We ran PET-MAD-S 1.6 (machine-learned potential) on Sn2ZnH6 [I4/mmm] (remark: without LO-TO splitting) and found that its highest optical phonon frequency at Γ is 1544 cm-1. When orthorhombic BaMgTe₂O₇ [Ama2] (-1.5% uniaxial strain along [100]) is calculated with r²SCAN (remark: doubtful), the directional harmonic mean hole mass ⟨1/mh*⟩⁻¹ is 1.644 m_0. We ran PBE+D3(BJ) on HfSnSSe3 [P3m1] (-1% biaxial strain in the (0001) plane) and found that its cell volume per atom is 23.8 Å³/atom. When trigonal CoNiGe [P3m1] is calculated with r²SCAN, the N(E) within ~0.2 eV of EF is 0.520 states/eV per atom, the near-EF spin polarization is -21.45 % and the largest atomic spin magnetic moment is 1.343 μ_B. When Ni2GeSi [Pmc21] (+2.4% biaxial strain in the (001) plane) is calculated with GGA-PBEsol, the first-shell Ge bond distance (max.) is 2.435 Å and the strain along the (001) plane normal is -1.999 %. We ran GFN1-xTB (tight binding) on trigonal PbGe₁₅ [P3m1] and found that its elastic modulus C33 is 114.7 GPa, its elastic modulus C44 is 24.58 GPa, its polycrystalline Poisson's ratio ν (Hill average) is 0.319, its longitudinal acoustic velocity (polycrystalline average) is 4.355 km s⁻¹, its S-wave velocity of the polycrystalline material is 2.245 km s⁻¹ and its Debye temperature from elastic constants is 255.0 K. When hexagonal RuAg [P6̄m2] is calculated with GGA-PBEsol, the N(E) within ~0.2 eV of EF is 1.430 states/eV per atom and the near-EF spin polarization is -1.21 %. We ran SevenNet-l3i5 (machine-learned potential) on hexagonal LaCo₃Si₂ [P6/mmm] and found that its min. optical phonon freq. at Γ (imag. as negative) is 52.16 cm-1. When cubic perovskite potassium magnesium fluoride [Pm3̄m] is calculated with PBEsol+D3(BJ), the min. optical phonon freq. at Γ (imag. as negative) is 154.2 cm-1, the average ε∞ is 2.129, the polarization-averaged long-wavelength refractive index is 1.459 and the Δn (ne − no) is 0.000. Measurements on it find an electronic permittivity of 2.04 (cubic perovskite) and a refractive index of 1.392 (at 589 nm). When CdMn2ZnTe4 [Cm] (-2% biaxial strain in the (001) plane) is calculated with GGA-PBE, the largest atomic spin magnetic moment is 4.784 μ_B. We ran PBE+D3(BJ) on orthorhombic ordered Mg₀.₅Zn₀.₅O [Pmn2₁] and found that its cell volume per atom is 12.2 Å³/atom. We ran r²SCAN on tetragonal Zr₂GeSiO₈ [I4̄] and found that its calculated bandgap is 4.66 eV. We ran rev-vdW-DF2 on 2H-tungsten ditelluride and found that its min. optical phonon freq. at Γ (imag. as negative) is 22.82 cm-1. When orthorhombic CoIrGeSi [Pmm2] is calculated with GGA-PBE, the net magnetic moment μ is 0.16 μB/atom. We ran r²SCAN on TiMn₂ Laves phase (-1.5% biaxial strain in the (0001) plane) and found that its a-axis length is 4.629 Å, its lattice parameter c is 7.884 Å, its D_calc is 7.163 g/cm^3, its ⟨dNN⟩ is 2.429 Å, its shortest bond length from Ti to its first coordination sphere is 2.718 Å and its first-shell Ti bond distance (max.) is 2.944 Å. As measured, unstrained TiMn2 (MgZn2 type, P63/mmc) has a = 4.831, c = 7.939 Å (X-ray diffraction). When WMoN2 [Cc] (+0.5% biaxial strain in the (010) plane) is calculated with MACE-MPA-0 (machine-learned potential) (remark: doubtful), the cell volume per atom is 10.0 Å³/atom.